First-principles data

Q: What does r2SCAN with semicore states give for a Ga atom (bonded to 4 O at 1.81 to 1.90 Å) (the lower in coupling of 2 such) in amorphous Ga-Zn-O with Ga:Zn = 5:1 (quenched structure 7, no defects) (remark: such values missed their lab check; a learned potential made the glass)?
A: The C_Q (e²qQ/h) of ⁷¹Ga is -18.6 MHz.

Task: estimate the r2SCAN on HSE06 geometries result for a Ni_{Al} center in α-alumina in #167 (charge -1, spin 1, about C3 symmetry, nucleus: O with 4 Al at 1.83 to 2.01 Å, 4.2 Å from the atom with the most spin, mean of 3 alike) (remark: in a test radical the isotropic part was over 25% off the all-electron value).
Answer: ¹⁷O Fermi contact term -1.25 MHz and ¹⁷O anisotropic hfi parameter (A∥ − a)/2 -0.31 MHz